Simulation summary

- Pb7 Se3 Te4 (Cm), neutral Se-site vacancy (V(Se)) (site 2 of 3), relative to the pure elements, supercell of 42 atoms: PBEsol formation energy 2.25 eV
- LiLuF4 (I41/a): HISS+SOC computed band gap 11.09 eV; vs measured: band gap = 11.0 eV (scheelite)
- Hf1 S3 Se1 Ti1 (Cm), P atom occupying a S lattice site (P(S)) (site 6 of 6), 1 of 18 replaced: MACE-MPA-0+D3(BJ) (machine-learned potential) substitutional energy 2.04 eV
- GeNO2 (Pm): r²SCAN+D3(BJ) unit-cell parameter a 4.933 angstrom, b-axis length 2.974 angstrom, lattice parameter c 8.122 angstrom
- As2 Co1 La1 Ni1 (I4̄m2), (100) surface, film thickness 8.1 Å: HISS computed band gap 0.00 eV
- As1 Ca1 K1 (P4/nmm), (100) surface, film thickness 12.7 Å: HSE03 electron affinity χ 2.37 eV
- Ag2 Be1 Se4 Si1 (I4̄): SevenNet-l3i5 (machine-learned potential) C44 19.00 GPa, highest zone-center phonon frequency of the computed cell 444.2 cm^-1, polycrystalline Poisson's ratio ν (Hill average) 0.363, speed of sound (longitudinal, polycrystalline) 3.845 km/s, polycrystalline shear wave velocity 1.781 km/s, Debye temperature ΘD from the average sound velocity 210.0 K
- Au3 Ti1 Zn2 (P4/mmm): WC computed band gap 0.00 eV
- Mg1 Mo2 Si2 (P4/mbm), neutral Mo-site vacancy (V(Mo)), relative to the pure elements, supercell of 30 atoms: r²SCAN-L (remark: doubtful: it includes the strain energy of another functional's geometry) formation energy 1.82 eV
- ordered ZrIn₀.₅Al₀.₅ (I4̄m2), (100) surface, film thickness 10.4 Å: HSE06 (remark: doubtful: it includes the strain energy of another functional's geometry) E_surf 1.75 J/m²
- Mg4 Ni1 Rh1 (P4/mmm): PET-OMat-S (machine-learned potential) mean atomic volume 17.0 Å^3/atom
- Al1 Fe2 Ga1 Ir4 (P4/mmm), Co atom occupying an Ir lattice site (Co(Ir)), 1 of 16 replaced: r2SCAN N(E) within ~0.4 eV of EF 0.570 states/eV per atom, spin polarization P close to the Fermi level -51.08 %, total magnetic moment per cell 37.36 Bohr magnetons, highest spin moment of any atom 3.430 Bohr magnetons
- Ga3 In3 P4 Sb2 (Pmm2): HSE06 computed largest gap near EF 0.731 eV, computed occupied-unoccupied gap 0.731 eV
- Al1 Mo1 Ti2, (110) thin film, thickness ≈ 14 Å, Nb substituted for the outermost Ti: PBEsol electron work function 4.89 eV
- silicon monosulfide, neutral S-site vacancy (V(S)) in a sheet, supercell size: 48 atoms, chemical potential limit: Si-rich: MACE-MPA-0 (machine-learned potential) formation energy 0.96 eV
- As2 Cl2 Hg3 (P1̄): HSE06+D3(BJ) computed largest gap near EF 1.151 eV, computed occupied-unoccupied gap 1.151 eV